the HCOOH + Cl → HCOO + HCl reaction with all species adsorbed on Mo(110) was studied in r2SCAN+rVV10//rev-vdW-DF2 (remark: the same calculation in rev-vdW-DF2 missed its lab check), where its activation barrier from the separately adsorbed reactants equals 1.50 eV.

Within RPBE//rev-vdW-DF2, the reaction Nb(Cp)* + H* → Nb* + CpH* on Si-terminated NbSi2(10-12) (remark: the saddle has no imaginary mode on a rigid slab; the saddle is only one stage's, and another may be higher; the barrier may be too low, as DFT didn't follow the whole path; DFT didn't follow the whole path) is found to have an activation barrier from the separately adsorbed reactants of 4.05 eV.

Within optB88-vdW//rev-vdW-DF2, the reaction IrCp(CO)2* + O* → IrCp(CO)* + CO2* on Ir(211) (remark: the same calculation in rev-vdW-DF2 missed its lab check; a pose with a barely broken bond is lower; a lower path, on which other bonds change too, may exist; only an estimate, as no saddle converged) is found to have an activation barrier from the separately adsorbed reactants of 1.85 eV.

Within r2SCAN+rVV10//rev-vdW-DF2, the reaction Ru(chd)(CO)3* + O* → Ru(cyclo[CH2CHCHCHCHCH])(CO)3* + OH* on Ru(0001) (chd: 1,3-cyclohexadiene) (remark: the same calculation in rev-vdW-DF2 missed its lab check) is found to have an activation barrier from the separately adsorbed reactants of 1.84 eV.

Within rev-vdW-DF2, the reaction WBr2* + H* → WBr* + HBr* on Si-terminated tetragonal WSi2(112) (remark: this method missed its lab check; only an estimate, as no saddle converged) is found to have an activation barrier from the separately adsorbed reactants of 1.60 eV.

Within rev-vdW-DF2, the reaction H2* + Br* → HBr* + H* on Si-terminated C54-TiSi2(111) (remark: this method missed its lab check; DFT didn't follow the whole path) is found to have an activation barrier from the separately adsorbed reactants of 0.94 eV.

the reaction Rh(chd)* + O* → Rh* + cyclo[CH(O)CH2CH2CHCHCH]* on Rh(111) (chd: 1,3-cyclohexadiene) was studied in optB88-vdW//rev-vdW-DF2 (remark: the same calculation in rev-vdW-DF2 missed its lab check; the saddle is only one stage's, and another may be higher; DFT didn't follow the whole path), where its activation barrier from the separately adsorbed reactants equals 1.69 eV.

the reaction Ti(CH3CH(CH3)O)4* + H* → Ti(CH3CH(CH3)O)3* + CH3CH(CH3)OH* on Al-terminated γ-TiAl(110) was studied in r2SCAN+rVV10//rev-vdW-DF2 (remark: the same calculation in rev-vdW-DF2 missed its lab check; the slab's lower magnetic state isn't used), where its activation barrier from the separately adsorbed reactants equals 2.29 eV.

Within optB88-vdW//rev-vdW-DF2, the surface reaction Rh(CH2CHCH2)(CO)2(ads) + H(ads) → Rh(CO)2(ads) + CH3CHCH2(ads) on the Si-terminated (011) surface of MnP-type RhSi (lattice parameters b < a < c) (remark: the same calculation in rev-vdW-DF2 missed its lab check; only an estimate, as no saddle converged) is found to have an activation barrier from the separately adsorbed reactants of 0.32 eV.

the reaction H2O* + Br* → HBr* + OH* on Mo/N-terminated β-Mo2N(001) was studied in r2SCAN+rVV10//rev-vdW-DF2 (remark: the same calculation in rev-vdW-DF2 missed its lab check; only an estimate, as no saddle converged; the top lies below the separated reactants or products), where its activation barrier from the separately adsorbed reactants equals 1.46 eV.

Ta(NH2)Cl_ad + H_ad → Ta(NH2)_ad + HCl_ad on TaN(10-11) (ε phase, N-terminated) was studied in r2SCAN+rVV10//rev-vdW-DF2 (remark: the same calculation in rev-vdW-DF2 missed its lab check; freeing the products takes more than this barrier; only an estimate, as no saddle converged; a reactant or product has no intact minimum), where its activation barrier from the separately adsorbed reactants equals 3.27 eV.

Within optB88-vdW//rev-vdW-DF2, the CH3N(CH2)CH2CN(CH3)CH3 + O → CH3N(CH)CH2CN(CH3)CH3 + OH reaction with all species adsorbed on Ni(111) (remark: the same calculation in rev-vdW-DF2 missed its lab check) is found to have an activation barrier from the separately adsorbed reactants of 1.47 eV.